{"formula": "amorphous SiO2 with 4.1 OH per nm²", "case": "reaction O-H* + Ru(dmbd)(CO)3 → O-Ru(CO)3(dmbd·H)* (Ru(dmbd)(CO)3 = tricarbonyl(2,3-dimethylbutadiene)ruthenium) at a full inhibitor layer of acetic acid (bound by AcOH + OH* → C2H3O2* + H2O; 3.4 per nm²), 1.45 nm² cell", "xc": "r2SCAN+rVV10", "remark": "not checked against measurements; one patch of a glass that a learned potential made; the slab has a lower form", "transition-state energy (relative to the separated reactants) [eV]": 2.02, "activation barrier (from the adsorbed state) [eV]": 2.80, "reaction energy (from the separated reactants to the adsorbed products) [eV]": 0.17}
{"formula": "clean β-Si3N4(0001) surface", "case": "etch step *NH + HF(g) → F (on 1 Si) + *NH-H (HF splitting its H-F bond; once the site has reacted with 1 HF), in-plane cell area of 1.50 nm²", "xc": "RPBE//r2SCAN+rVV10", "remark": "not checked against measurements; the surface is metastable, as it has a lower form", "adsorption energy before reaction (negative if bound) [eV]": -0.11, "reaction energy (from the separated reactants to the product) [eV]": -2.10}
{"formula": "the reaction PH2* → PH* + H* on Si-terminated CoSi2(111)", "xc": "rev-vdW-DF2", "remark": "this method missed its lab check; the barrier may be too low, as DFT didn't follow the whole path", "activation barrier from the adsorbed reactant [eV]": 0.49}
{"formula": "the gas-phase ion-pair formation e⁻ + SnClBr → SnBr⁺ + Cl⁻ + e⁻", "xc": "CCSD(T)//ωB97X-D3(BJ)", "remark": "not checked against measurements", "thermochemical threshold energy at 0 K [eV]": 7.43}
{"formula": "gas-phase dissociative electron attachment e⁻ + Ga(allyl)Me → GaMe + allyl⁻", "xc": "PBE0-D3(BJ)//ωB97X-D3(BJ)", "remark": "not checked against measurements", "thermochemical threshold energy at 0 K [eV]": 0.42}
{"formula": "baddeleyite (ZrO2)", "case": "complex formed by a F-for-O substitution and a H interstitial (F_O–H_i), charge +1, spin 1/2, on the O site with 3 Zr at a mean 2.09 Å, about C1 symmetry, nucleus: F with 3 Zr at 2.21 to 2.29 Å, 1 H at 2.31 Å and 1 O at 2.49 Å, part of the defect, 2.23 Å from the atom with the most spin", "xc": "HSE", "remark": "this charge is never the stable one; in a test radical the isotropic part was over 25% off the all-electron value", "principal ¹⁹F hyperfine value (smallest in size) [MHz]": -4.97, "principal ¹⁹F hyperfine value (middle in size) [MHz]": -6.38, "principal ¹⁹F hyperfine value (largest in size) [MHz]": 6.74, "core-polarization part of the isotropic ¹⁹F hyperfine coupling [MHz]": -0.63}
{"formula": "clean (110) surface of tungsten", "case": "reaction [C5H4N]* + HfCp2Me2 → Me* + [C5H4N]Hf(C5H5)2Me* (HfCp2Me2 = bis(cyclopentadienyl)dimethylhafnium) at a full inhibitor layer of pyridine (bound by pyridine → C5H4N* + ½ H2; 4.7 per nm²), less one molecule per cell,, 1.48 nm² supercell, gas pressure 10 Pa", "xc": "transition-state theory on optB88-vdW//r2SCAN+rVV10", "remark": "not checked against measurements; from a constrained structure, not a true saddle; the product can fall back, so it assumes a further step that takes 1 s; with estimated vibrations", "log10 of the net rate per site in s⁻¹, ignoring competing reactions (150 °C)": -16.8, "log10 of the net rate per site in s⁻¹, ignoring competing reactions (250 °C)": -16.6, "log10 of the net rate per site in s⁻¹, ignoring competing reactions (350 °C)": -16.6}
{"formula": "the aqueous cleavage of the Si-Ge bond of SiH2F-GeH3 (a cluster model of SiGe) by OH⁻", "case": "3 further explicit waters, etchant at 1 mol/L, associative path", "xc": "ωB97M-V/SMD//B3LYP-D4", "remark": "this method missed its lab check; rough, as its top isn't a saddle; ωB97M-V's barriers for Ge and SiGe are far above those from measured etch rates", "gas-phase electronic part of the Gibbs energy barrier at 25 °C [kJ/mol]": -13.2, "continuum solvation part of the Gibbs energy barrier at 25 °C [kJ/mol]": -5.9, "zero-point part of the Gibbs energy barrier at 25 °C [kJ/mol]": 6.7, "thermal enthalpy part of the Gibbs energy barrier at 25 °C [kJ/mol]": 2.6, "entropic (-TΔS) part of the Gibbs energy barrier at 25 °C [kJ/mol]": 44.5}
{"formula": "gaseous IrCp(vtms)(CO)", "case": "vtms: vinyltrimethylsilane", "xc": "PBE0-D3(BJ)", "shortest Ir-C distance (centre to ligand) [Å]": 1.818, "longest Ir-C distance (centre to ligand) [Å]": 2.301, "intrinsic atomic orbital charge on the central Ir [e]": 0.76, "Bader charge on the central Ir [e]": 0.58}
{"formula": "fully strained (unrelaxed in-plane) epitaxial Rh layer on Nb(100)", "case": "2 atomic layers thick", "xc": "r2SCAN+rVV10", "work function [eV]": 4.70, "shortest distance from the first layer to substrate Nb [Å]": 2.70, "Bader charge per atom of the first layer [e]": -0.62, "magnitude of the top layer's Hirshfeld spin moment per atom [μB]": 0.00, "top layer's d-band centre relative to the Fermi level [eV]": -1.60}
{"formula": "4H-SiC", "case": "Ti interstitial (Ti_i), 4H polytype, charge +2, spin 1, about C3v symmetry, nucleus: Ti with 6 C at 2.09 to 2.34 Å and 6 Si at 2.22 to 2.53 Å, part of the defect and with the most spin", "xc": "r2SCAN on HSE06 geometries", "remark": "transition-metal guests' couplings missed their lab check; much of the isotropic part may be the PAW potential's error; the orbital term is left out, and may be large; in a test radical the isotropic part was over 25% off the all-electron value", "isotropic ⁴⁷Ti hyperfine coupling a [MHz]": 7.63}
{"formula": "gas-phase reaction ReO3Et → ReO3H + C2H4", "xc": "transition-state theory on CCSD(T)//PBE0-D3(BJ)", "remark": "not checked against measurements", "log10 of the high-pressure rate constant in s⁻¹ (200 °C)": -15.7, "log10 of the high-pressure rate constant in s⁻¹ (300 °C)": -10.8, "log10 of the high-pressure rate constant in s⁻¹ (400 °C)": -7.3}
{"formula": "L12 ScIn3", "xc": "PBEsol + Boltzmann transport with electron-phonon scattering", "remark": "the same calculation in r2SCAN missed its lab check", "phonon-limited resistivity at 295 K [μΩ cm]": 14.3, "electron mean free path at 295 K, as ρλ over the phonon-limited resistivity [nm]": 7.55}
{"formula": "the bcc W(110) / about 10 Å of melt-quenched W5Si3 / bcc W(110) junction", "case": "the lowest in energy of 3 small samples, listed from the bottom up, close-packed rows parallel", "xc": "r²SCAN", "remark": "this method missed its lab check; a learned potential made the glass; the film has at least partly crystallized; it has moments that may be an artifact", "rigid work of separation (at the weakest rigid cut) [J/m²]": 5.00, "relaxed work of separation (at the weakest rigid cut) [J/m²]": 3.88, "rigid work of separation (between the lower W and the W5Si3) [J/m²]": 6.37, "rigid work of separation (between the W5Si3 and the upper W) [J/m²]": 5.80}
{"formula": "a-Ga2O3", "case": "Ga atom (bonded to 4 O at 1.79 to 1.89 Å), melt-quench model no. 2, without defects", "xc": "r2SCAN with semicore states", "remark": "such values missed their lab check; a learned potential made the glass; the sign means little, as η is near 1", "quadrupole coupling C_Q of ⁷¹Ga [MHz]": -14.9}
{"formula": "monoclinic HfO2", "sg": "P2_1/c, no. 14", "case": "Si-for-Hf substitution (Si_Hf), q = -1, S = 1/2, approximately C1 symmetry", "xc": "HSE", "net spin on all the Hf atoms [electrons]": 0.04, "net spin on all the O atoms [electrons]": 0.35, "net spin on all the Si atoms [electrons]": 0.61}
{"formula": "reaction MoO(Cp)* → Mo(Cp)* + O* on Mo(321)", "xc": "r2SCAN+rVV10//rev-vdW-DF2", "remark": "this method puts whole depositions too far uphill", "reaction energy (each species adsorbed separately) [eV]": -0.05}
{"formula": "zinc-blende AlAs", "sg": "F-43m", "case": "interstitial Mo", "xc": "DD-RSH-CAM", "remark": "a lower state may be missing; this method missed its lab check", "lowest stable charge [e]": 0.00}
{"formula": "Mo substituting for Si at the coincidence interface of tetragonal MoSi2(110) with Si-terminated 3C-SiC(111)", "case": "Γ = 1/0.71 nm⁻² (antisite atoms), 4:9 surface-cell registry, azimuthal rotation 0.1°, SiC strained -2% and -2.3%", "xc": "GGA-PBEsol", "remark": "the same calculation in r2SCAN missed its lab check; an idealized interface, with no sites tried inside the SiC", "Rice-Wang change in the work of separation per antisite atom (negative if embrittling) (antisite atom on the MoSi2 fracture surface) [eV]": 0.55}
{"formula": "isolated system of one neutral aluminum atom and one neutral krypton atom", "case": "energetically lowest electronic state obtained", "xc": "scalar-relativistic r2SCAN", "highest occupied orbital energy (3 Å apart) [eV]": -3.14, "highest occupied orbital energy (3.25 Å apart) [eV]": -3.21}
{"formula": "H2* → 2 H* on Si-terminated tetragonal MoSi2(112)", "xc": "rev-vdW-DF2", "H-H distance in the transition state (breaking bond) [Å]": 0.95, "magnitude of the transition state's imaginary frequency (rigid slab) [cm-1]": 871, "net Bader charge on the adsorbate in the transition state [e]": -0.29, "zero-point correction to the forward barrier [eV]": -0.02}
{"formula": "polar orthorhombic (Pca21) Hf0.5Zr0.5O2 with Ce on 6.25% of the cation sites", "case": "(111) film at -3% biaxial strain, one quasi-random Hf15Zr15Ce2O64 cell", "xc": "r2SCAN+rVV10", "remark": "not checked against measurements", "lattice constant a [Å]": 5.193, "lattice constant b [Å]": 5.023, "lattice constant c [Å]": 5.054}
{"formula": "ZnInGaO4", "sg": "R3m", "case": "interstitial N, with the pure elements as reservoirs", "xc": "r2SCAN with HSE06 band edges", "remark": "a lower state may be missing; not checked against measurements", "formation energy with Fermi level in mid gap [eV]": 3.61, "most stable charge with Fermi level in mid gap [e]": 1}
{"formula": "SiCl2OCH3(ads) → SiClOCH3(ads) + Cl(ads) on Si-terminated TaSi2(10-12)", "xc": "RPBE//rev-vdW-DF2", "remark": "not checked against measurements", "reaction energy (each species adsorbed separately) [eV]": 0.33}